{"compound": "Pb3Sn2S4Se", "space_group": "C2", "method": "r²SCAN", "length of lattice vector a [Å]": 7.296, "lattice parameter b [Å]": 21.05, "unit-cell parameter c [Å]": 4.214}
{"compound": "tetragonal Hf4ZnGa intermetallic", "space_group": "P4/mcc", "method": "r²SCAN", "length of lattice vector a [Å]": 6.728, "unit-cell parameter c [Å]": 5.160, "density ρ [g/cm³]": 12.07, "mean nearest-neighbour (NN) spacing [Å]": 2.764, "minimum distance between any two atoms [Å]": 2.580}
{"compound": "chalcopyrite CuGaTe2", "space_group": "I-42d", "system": "As substituting for Ga, 25% As", "method": "HSE", "length of lattice vector a [Å]": 6.105, "unit-cell parameter c [Å]": 12.15, "avg. dopant–NN distance (4 neighbors) [Å]": 2.789, "ΔV_atom/V_atom [%]": 2.368}
{"compound": "monoclinic InGaPSb", "space_group": "Cm", "method": "r²SCAN", "length of lattice vector a [Å]": 14.07, "lattice parameter b [Å]": 4.248, "unit-cell parameter c [Å]": 12.07}